Calculated properties

1. KV4O9 (Pc): r2SCAN+U B0 33 GPa
2. Ta5Sb2As (I4/mcm): r2SCAN+rVV10 B0 196 GPa
3. MgInN2 (I-42d): r2SCAN+rVV10 B0 112 GPa
4. Au2BeSiTe4 (I-4): r²SCAN B0 58 GPa